Calculated properties

Crystal & Symmetry & Theory & Remark & ΔH$_{mix}$ relative to Ca$_4$SiBr$_4$ (P$\bar{4}$3m) and Ca$_4$SiI$_4$ (P$\bar{4}$3m) [meV atom⁻¹] \\
\hline
Ca4SiIBr3 & P-43m & PET-OMAD-S (machine-learned potential) & doubtful: the cell and its end members may not have kept one structure & 36.21 \\